Simulation summary

Crystal & Symmetry & Case & experimental value & Method & Remark & Result \\
\hline
C₄N₄Nb₇Ta & No. 5 & - & - & MACE-MPA-0 (machine-learned potential) & without LO-TO splitting & highest-frequency Γ mode without LO–TO splitting 559 cm^-1 \\
AlGa₂LuO₆ & No. 8 & - & - & PBE & - & m_e* 0.33 m₀ \\
Sn3SiO8 & Cmmm & - & - & PBE0@PBE & - & theoretical direct band gap 3.578 eV \\
HgMnSSe & No. 8 & - & - & PBEsol & - & largest local magnetic moment (spin contribution) 4.064 Bohr magnetons \\
Ni4CuIn5 & P4/m & - & - & vdW-DF & - & DOS within ~0.2 eV of E_F 0.399 states/eV per atom \\
berlinite (aluminium phosphate) & - & - & AlPO4 (phase not stated): optical gap 8.1 eV & r²SCANh & - & theoretical bandgap 7.27 eV \\
HfO₈TiZr₂ & No. 121 & +1.5% uniaxial strain along [110] & - & PBEsol & - & mean atomic volume 10.8 Å^3/atom \\
PbBr2 & - & sheet & - & PBE0@PBE & - & ionisation energy 7.90 eV \\
BaO₆SrZr₂ & No. 123 & - & - & PBE & doubtful: it includes the strain energy of another functional's geometry & enthalpy of formation -3.36 eV per atom \\
SeTeW & No. 186 & -0.75% biaxial strain in the (0001) plane & - & r²SCAN+D3(BJ) & - & theoretical bandgap 0.97 eV \\
ordered HgS₀.₅Se₀.₅ & No. 8 & - & - & Stillinger-Weber (force field) & without LO-TO splitting & highest-frequency Γ mode without LO–TO splitting 338 cm^-1 \\
Ba₂O₆RuZr & No. 225 & - & - & optB88-vdW & - & total magnetic moment per atom 0.20 Bohr magnetons per atom \\
rutile GeO2 & P42/mnm & +3% biaxial strain in the (001) plane, other dimensions held & unstrained GeO2 (rutile, P42/mnm): highest zone-centre phonon 870 cm⁻¹ (single crystal, B2g, Raman) & PBE & without LO-TO splitting & highest-frequency Γ mode without LO–TO splitting 724 cm^-1 \\
Li₈O₆Ti & No. 185 & - & - & PW91 & - & theoretical bandgap 4.26 eV \\
InNbS4 & R-3m & - & - & LDA & - & enthalpy of formation -0.85 eV per atom \\
Hf2ZrGeO8 & P2/m & -1.5% biaxial strain in the (001) plane & - & r2SCAN & - & longest Zr–neighbour distance in the first coordination sphere 2.116 Å; strain along the (001) plane normal 1.795 % \\
gallium(II) selenide & - & two-dimensional (2D) nanosheet, +1.5% uniaxial strain along a shortest lattice vector & - & r2SCAN & - & CBM depth below vacuum 3.70 eV \\
CGeOSr & No. 156 & on the lattice of SrSnCO & - & SCAN & doubtful & DOS within ~0.2 eV of E_F 0.046 states/eV per atom \\
AgInOS & No. 156 & at 1 GPa & - & PBE & - & a 3.754 Å; c-axis length 6.518 Å; crystal density 5.652 g/cc; nearest-neighbor distance averaged over all atoms 2.327 Å; minimum first-shell coordination distance d_min of O 2.224 Å; longest O–neighbour distance in the first coordination sphere 2.426 Å \\
silicon dioxide & No. 181 & +4.5% uniaxial strain along [1-100], other dimensions held & - & PET-OMat-S (machine-learned potential) & - & energy relative to the unstrained structure 17.44 meV per atom; longitudinal stress in uniaxial tension (+) or compression (−) 8.850 GPa \\
dichromium triselenide & No. 148 & - & Cr2Se3 (γ): formation enthalpy -246.7 kJ/mol (298 K) & PBEsol & - & enthalpy of formation -0.50 eV per atom \\
Co₄Cr₄Ga₇ & No. 139 & - & - & PBE & - & mean atomic volume 14.0 Å^3/atom \\
Hf3SiO8 & P2/m & - & - & HSE06@PBE & - & theoretical bandgap 4.90 eV \\
MoFeSn & P63/mmc & -3% biaxial strain in the (0001) plane & - & PET-OMat-S (machine-learned potential) & - & energy relative to the unstrained structure 29.08 meV per atom; average in-plane normal stress (+ tensile, − compressive) -10.18 GPa \\